Computed values

At the LDA on r²SCAN+rVV10 geometries level, a free-standing (100) film of 6 cation layers cut from polar orthorhombic (Pca21) ZrO2 (polar axis c, 1×2 cell, bare, doped with 1 Ba for Zr and 1 O vacancy per 51 Å² cell, dopants in the second cation layer) (remark: not checked against measurements; includes a lasting rearrangement of the host) shows an E_sol per Ba (rocksalt BaO → monoclinic ZrO2) of 0.360 eV per Ba and a Δ(E_vac,near − E_vac,far) on doping (faces near to and far from the dopants) of -0.02 eV.